DFT results

compound & method & mean linear thermal expansion at 300 K in the full quasi-harmonic approximation by r2SCAN+U [10⁻⁶/K] & share of the positive part of the expansion at 300 K that modes with a negative Grüneisen parameter cancel, by r2SCAN+U [%] & lowest thermal expansion in any direction at 300 K by r2SCAN+U [10⁻⁶/K] & highest thermal expansion in any direction at 300 K by r2SCAN+U [10⁻⁶/K] \\
\hline
trippkeite (CuAs$_2$O$_4$) & r²SCAN+U+rVV10 & 14.2 & 4 & -0.8 & 19.0 \\